First-principles data

Calculations on MgSe2TeZn2 [Cm] with HSE06 hybrid DFT yield a cell volume per atom of 26.3 A^3/atom.

Calculations on the Ir-Cu compound IrCu7 [Fm-3m] with r2SCAN meta-GGA yield a cell volume per atom of 11.9 A^3/atom.